Calculated properties

According to DD-r²SCAN, Sc replacing B in zinc-blende boron monoarsenide (ground-state configuration in each charge state) (remark: not checked against measurements) has a (+1/0) defect level above the top of the valence band of 0.13 eV, a dε(+1/0)/dP, referenced to the VBM of -11 meV/GPa and a d(E_C − E_T)/dp, +1/0 level of 4 meV/GPa.
According to r²SCAN+rVV10, In_3 on F-terminated TiN(111), F filling every site of the next N layer (lowest in energy among the flat-lying isomers) (remark: an idealized termination) has a shortest In-In bond length in the cluster of 3.11 Å, a nearest-neighbor distance to a surface F atom of 2.56 Å, a net Bader charge of the cluster of 0.83 e, a m_s of the cluster (Hirshfeld, net) of 0.0 μ_B and an adhesion energy of the cluster to the support, without cluster relaxation energy (positive = attractive) of 0.97 eV.
According to ωB97X-D3(BJ), the initial complex formed between PtF6 and HI in the gas phase before protolytic cleavage to PtF5I and HF (triplet multiplicity) has a ΔS with respect to the free reactants at 298 K and 1 bar of -99.2 J/(mol K), a F···I separation in the additional bonding contact between the reactants of 2.38 Å, a Mayer bond order of the extra fluorine–iodine bond connecting the two reactant fragments of 0.35, a net charge of the first reactant fragment from Hirshfeld population analysis of -0.55 e and a net unpaired spin population on the atoms from the first reactant of 1.25.
At the r²SCAN level, Se replacing N in β-trisilicon tetranitride (P63/m) (site: N, Wyckoff 2c (3-fold axis), charge state: -1) shows a shortest Se–Si interatomic distance of 2.14 Å, a k_stretch(Se–Si) for the nearest Si of 16.7 eV/Å², a Se–Si distance to the 2nd nearest Si atom of 2.16 Å, a Se–Si stretching force constant for the 2nd nearest Si atom of 15.5 eV/Å², a separation between selenium and its 3rd closest neighbouring silicon atom of 3.06 Å and a Se–Si stretching force constant for the 3rd nearest Si atom of 1.5 eV/Å².
At the harmonic transition-state theory on rev-vdW-DF2 level, *SiHI2 → *SiHI + *I on Mo5Si3(110) (Si-terminated) (remark: this method missed its lab check on barriers) shows a log10 k_f(200 °C) in s⁻¹ of 7.9, a log10 k_f(300 °C) in s⁻¹ of 8.7, a log10 k_f(400 °C) in s⁻¹ of 9.3 and a log₁₀(k_−1/s⁻¹), reverse step, per site with θ = 1 for each reacting adsorbate, T = 300 °C of 3.5.
According to LAK on r²SCAN geometries, an O atom (bonded to 2 Ga and 1 Zn; 2.82 Å from the defect) at an O vacancy holding one H (charge +1; as H on metal; the missing O was bonded to 2 Ga and 1 Zn; nearest metals Ga at 1.8 Å, Zn at 2.2 Å, Ga at 2.9 Å, Zn at 3.1 Å and Zn at 3.2 Å) in amorphous In-Ga-Zn-O (In:Ga:Zn = 1:1:2) (remark: such values missed their lab check; a learned potential made the glass; includes a lasting rearrangement of the glass) has a ¹⁷O C_Q of 5.18 MHz.
At the r²SCAN on HSE06 geometries level, Sc on Al's site next to Zr on Al's site in wurtzite AlN (P63mc) (charge 0, spin 1/2, about C1 symmetry) shows a net spin magnetization summed over all Al sites of 0.14 electrons, a net spin magnetization summed over all N sites of 0.26 electrons, a net spin magnetization summed over all Sc sites of 0.29 electrons and a net spin magnetization summed over all Zr sites of 0.31 electrons.
At the PBE0-D3(BJ) on r²SCAN+rVV10 geometries level, the reaction Si-O + NH3 → Si-NH2 + H-O of one molecule with one Si-O bond in amorphous CaMgSi2O6 (at one 1.62 Å bond picked for a low transition state, with the attacked Si bonded to 4 O, and the leaving O to 1 Si, 2 Mg and 1 Ca at angles of 77°, 96° and 147° to the bond) (remark: a learned potential made the glass; the attacked bond doesn't fully break) shows a theoretical supercell band gap at Γ in the product state of 5.80 eV.
At the r²SCAN+rVV10//rev-vdW-DF2 level, the bond-breaking step CH3CH(CH3)OH* → CH3CH(CH2)OH* + H* on fluorine-precovered rhodium (111), 9.9 F nm⁻² (simulation cell of 1.01 nm² in the surface plane) (remark: the same calculation in rev-vdW-DF2 missed its lab check on clean surfaces' barriers; any barrier to entering the layer is left out; the slab's lower magnetic state isn't used) shows a transition-state energy referenced to the vapor-phase reactant of -1.10 eV.
At the r²SCAN level, a Zn atom (bonded to 3 O and 1 H; to 4 O without the defect; 1.72 Å from the defect) at interstitial H (charge -1; as H on metal; nearest metals Zn at 1.6 Å, Zn at 1.7 Å, Zn at 3.1 Å, Zn at 3.5 Å and Ga at 3.5 Å) in amorphous Ga-Zn oxide (Ga:Zn = 1:5) (remark: not checked against measurements; a learned potential made the glass; usually not the lowest form at this charge; includes a lasting rearrangement of the glass; without the cell's charged background, about 0.2 eV higher per unit of positive charge; with the core hole its sign may differ) shows a Zn 1s XPS binding energy shift (initial-state approximation) referenced to the mean of all Zn sites in the defect-free film of 0.17 eV and an initial-state ΔBE(Zn 1s) vs. the same atom without the defect of 0.01 eV.
At the r²SCAN level, an O atom (bonded to 1 In and 3 Zn; 3.24 Å from the defect) at an O vacancy holding one H (charge +1; as H on metal; the missing O was bonded to 1 In and 3 Zn; nearest metals In at 2.0 Å, Zn at 2.1 Å, Zn at 2.3 Å, Zn at 3.1 Å and Zn at 3.2 Å) in a-InZnO (In:Zn = 1:5) (remark: not checked against measurements; a learned potential made the glass; without the cell's charged background, about 0.2 eV higher per unit of positive charge; with the core hole its sign may differ) shows an O 1s XPS binding energy shift (initial-state approximation) referenced to the mean of all O sites in the defect-free film of 0.20 eV and an initial-state ΔBE(O 1s) vs. the same atom without the defect of -0.06 eV.
According to TASK, hydrogen interstitial near the heterointerface of an amorphous Y2O3 film on amorphous SiO2 (distance to interface 1 = 3.9 Å, in a-SiO2, CN(O) = 1 at q = +1, CN(Si) = 1 at q = -1) (remark: one site in one model; shallow levels aren't counted; its depth differs with its charge) has a stable charge state q at E_F = E_V (amorphous Y2O3) of 1 e and a stable charge state with the Fermi level at the conduction band minimum of a-Y2O3 of -1 e.
At the DD-PBE0 on HSE06 geometries level, N on O's site next to Zr on Al's site in alpha-Al2O3 (R-3c) (charge -1, spin 1/2, about C1 symmetry, nucleus: Al with 6 O at 1.80 to 2.02 Å, 3.21 Å from the atom with the most spin) shows a ²⁷Al quadrupolar coupling constant of -4.81 MHz and a spin density integrated over the atom's Voronoi cell of 0.007 electrons.
According to ωB97M-V//ωB97X-D3(BJ), gaseous Cr(CO)4(SMe2) (name: tetracarbonyl(dimethyl sulfide)chromium) has a proportion of Cr 3d character in the extra electron's orbital in the optimised anion structure of 37 %, a proportion of C 2p character in the extra electron's orbital in the optimised anion structure of 34 %, a proportion of O 2p character in the extra electron's orbital in the optimised anion structure of 14 %, a residual weight of the relaxed anion's extra-electron orbital after projecting out the occupied free-atom shells of 7 % and an rms radius of the anion orbital holding the extra electron after geometry relaxation of 2.0 Å.
At the HSE06 on r²SCAN geometries level, an O atom (bonded to 3 Ga; 2.62 Å from the defect) at an O vacancy (charge +2; the missing O was bonded to 1 In and 2 Ga; nearest metals In at 1.8 Å, Ga at 2.2 Å, Ga at 2.5 Å, In at 3.2 Å and Ga at 3.5 Å) in amorphous In-Ga-Zn-O (In:Ga:Zn = 1:4:1) (remark: such values missed their lab check; a learned potential made the glass; includes a lasting rearrangement of the glass) shows a ¹⁷O C_Q of 6.15 MHz.
At the HSE level, Bi replacing Ge in argutite (germanium oxide) (remark: this method missed its lab check) shows a q_max (stable charge states) of 1 e and a minimum stable charge q_min of -1 e.
At the LC-ωPBE-D3(BJ)/SMD//B3LYP-D4 level, the aqueous cleavage of the Ge-H bond of Ge(GeH3)3-H (a cluster model of germanium) by water (helped by H3PO4) (3 further explicit waters, etchant at 1 mol/L, direct path with no adduct) (remark: this method missed its lab check; the change with temperature is unreliable; ωB97M-V's barriers for Ge and SiGe are far above those from measured etch rates) shows a per-bond log10 TST rate (rate in s⁻¹) for 1 M etchant at T = 80 °C of -12.0 and a per-bond log10 TST rate (rate in s⁻¹) for 1 M etchant at T = 160 °C of -9.3.
At the G0W0@ωB97X-D3(BJ)//ωB97X-D3(BJ) level, gaseous WOI (name: iodooxotungsten) (remark: not checked against measurements) shows an E_B of occupied level 7 (numbered from the HOMO, degenerate levels grouped) of 11.3 eV, an E_B of occupied level 8 (numbered from the HOMO, degenerate levels grouped) of 11.7 eV, an E_B of occupied level 9 (numbered from the HOMO, degenerate levels grouped) of 13.3 eV, an E_B of occupied level 10 (numbered from the HOMO, degenerate levels grouped) of 13.6 eV, an E_B of occupied level 11 (numbered from the HOMO, degenerate levels grouped) of 13.9 eV and an E_B of occupied level 12 (numbered from the HOMO, degenerate levels grouped) of 21.1 eV.
According to r²SCAN, cleavage along the (211) plane of strontium difluoride (SrF2) (Fm-3m) (cubic fluorite lattice, fracture between atomic layers initially separated by 1.18 Å, both terminating layers containing strontium and fluorine) (remark: on a k-mesh that may miss the band edges) has a theoretical E_g (rigid opening δ = 1.05 Å) of 6.16 eV, a theoretical E_g (rigid opening δ = 1.4 Å) of 5.64 eV, a theoretical E_g (rigid opening δ = 1.9 Å) of 5.03 eV, a theoretical E_g (rigid opening δ = 2.6 Å) of 4.44 eV and a theoretical E_g (rigid opening δ = 3.6 Å) of 4.01 eV.
According to binary-encounter-Bethe (BEB) theory on G0W0 levels//ωB97X-D3(BJ), gaseous Si(GeH3)Cl3 (name: trichloro(germyl)silane) (remark: not checked against measurements) has a total cross section for ionization by electron impact at 12 eV of 0.197 Å², a total cross section for ionization by electron impact at 15 eV of 2.37 Å², a total cross section for ionization by electron impact at 20 eV of 6.92 Å², a total cross section for ionization by electron impact at 30 eV of 12.9 Å², a total cross section for ionization by electron impact at 50 eV of 17.1 Å² and a total cross section for ionization by electron impact at 70 eV of 17.6 Å².
At the transition-state theory on r²SCAN+rVV10 level, a single Cr adatom at an A step (with a square microfacet) of Ag(111) (remark: this method missed its lab check on barriers) shows a k_hop,down per path (T = 25 °C) of 41000 s⁻¹, a k_hop,down per path (T = 100 °C) of 1.4e+06 s⁻¹, a k_hop,down per path (T = 250 °C) of 8.2e+07 s⁻¹ and a k_hop,down per path (T = 400 °C) of 7.7e+08 s⁻¹.
At the r²SCAN level, the 12 O atoms (those within 4 Å of the defect) at an O vacancy (charge 0; the missing O was bonded to 3 Ga; nearest metals Ga at 1.5 Å, Ga at 1.6 Å, Ga at 2.3 Å, Ga at 3.4 Å and Ga at 3.4 Å) in amorphous Ga-Zn oxide (Ga:Zn = 5:1) (remark: not checked against measurements; a learned potential made the glass) shows a mean O 1s ΔBE (initial state, same atoms, defective minus defect-free) of 0.03 eV.
At the GGA-PBEsol level, the band of the bend of CH bonded to two C, Pt and Ru (the 7th highest in wavenumber of 8 such; 2 modes per cell) at the reacting site after the step Pt(MeCp)Me3 → C9H15Pt* + H* (Pt(MeCp)Me3 dissociates at a C-H bond of the ring's methyl) on uncovered (0001) face of ruthenium (lateral cell size 1.0 nm²) (remark: such values missed their lab check in r2SCAN+rVV10; the product may have lower forms) shows an intensity-weighted centroid of the harmonic frequencies of 726 1/cm.
According to BEEF-vdW on rev-vdW-DF2 geometries, an ordered monolayer of the phosphonic acid C8H19O3P (R-PO(OH)2 → RPO3H* + ½ H2, R = octyl) on bare θ-TaN(0001), ending in Ta (molecular coverage 3.36 nm⁻², 1 per periodic cell) (remark: not checked against measurements; the uncoated surface has a lower, rebuilt form; a packing that reacted further is lower, so the layer may not last) has a monolayer formation energy per molecule from the uncoated substrate and the vapor (negative values favorable) of -3.00 eV.